Computed values

Formula & Symmetry & Case & Method & Electron affinity χ [eV] & observed \\
\hline
LiBeAs & P4/nmm & (100) surface, 3.7 Å film & DFT-PBEsol & 2.50 & - \\
monoclinic GeSiN$_{2}$O(001) slab & P2$_{1}$ & 14.4 Å thick film & r2SCAN+D3(BJ)-ATM & 3.44 & - \\
rocksalt barium sulfide(110) slab & Fm$\bar{3}$m & 6.7 Å thick film & DFT-PBE & 2.21 & BaS (cubic, Fm-3m): electron affinity = 0.84 eV (800 K) \\
trigonal In$_{3}$P$_{2}$As(11$\bar{2}$0) slab & P3m1 & 4.2 Å thick film & hybrid DFT (HSE06) & 3.30 & - \\
tetragonal LaSi$_{2}$NbO$_{8}$(100) slab & I$\bar{4}$m2 & 6.9 Å thick film & DFT (r2SCAN) & 4.60 & - \\
rocksalt magnesium sulfide(110) slab & Fm$\bar{3}$m & 11.0 Å thick film & DFT-PBEsol & 3.36 & - \\
CsCl-type TlI & Pm-3m & (110) surface, 14.9 Å film & HSE06@PBE & 3.60 & TlI (Cmcm): electron affinity = 3 eV (p-type) \\
SnGeSe2 & P21/m & sheet, 2 layers & DFT-PBEsol & 4.14 & - \\